According to r2SCAN, tetragonal ZnPd6Zr (P4/mmm) has a crystal density of 10.77 g/cm^3, an energy relative to the most stable decomposition products of 10 meV/atom, a cohesive energy of 4.59 eV per atom and an electronic density of states at the Fermi level N(E_F) of 0.52 per eV per atom. At the r2SCAN level, tetragonal InAgGeSe4 (I-4) shows a crystal density of 5.42 g/cm^3, an energy relative to the most stable decomposition products of -9 meV/atom and a cohesive energy of 3.20 eV per atom.